[r2SCAN] rhombohedral TiMoSi6C8 (space group R3m), at 5 GPa: calculated band gap = 0.00 eV
[PBEsol+DMFT] CrCu3 (space group Pmmn), -1% biaxial strain in the (001) plane: calculated band gap = 0.00 eV
[HSE06] trigonal AuAgPd2In2 (space group P3m1): calculated band gap = 0.00 eV
[r2SCAN] BAlN2 (space group Pca21), +3% biaxial strain in the (001) plane: volume = 8.1 Å³/atom
[r2SCAN+rVV10+SOC] hexagonal niobium monosulfide (NbS) (space group P-6m2), +1% biaxial strain in the (10-10) plane: density of states within about 0.2 eV of the Fermi level = 0.606 states/eV per atom, mean Fermi velocity = 5.787 10⁵ m/s, energy relative to the unstrained cell = 3.635 meV/atom, mean in-plane stress, positive in tension = 3.696 GPa
[r2SCAN] monoclinic Mg2PbZnTe4 (space group Pm): volume = 34.1 Å³/atom
[LDA] rhombohedral Ni2AgIn4 (space group R-3m): volume = 18.8 Å³/atom
[PET-OMat-S (machine-learned potential)] tetragonal FeAuPdMn (space group I-4m2): elastic constant C44 = 74.42 GPa, Poisson's ratio (Hill average) = 0.178, longitudinal speed of sound in a polycrystal = 3.472 km/s, transverse speed of sound in a polycrystal = 2.174 km/s, elastic Debye temperature = 290.7 K
[MACE-MPA-0 (machine-learned potential)] hexagonal Na4SrCO (space group P-6m2): formation energy = 0.10 eV/atom
[r2SCAN] Al7As4Sb3 (space group R3), +1.6% uniaxial strain along [0001]: electron effective mass = 0.33 m_e
[PBEsol] rhombohedral Fe3SnGe (space group R-3m), spins 120° order: density of states within about 0.2 eV of the Fermi level = 1.342 states/eV per atom, largest spin moment on one atom = 1.540 μB, energy relative to the parallel start = 223.2 meV per Fe atom
[HSE06] CsCl-type strontium telluride, at 1 GPa: electron effective mass = 0.35 m_e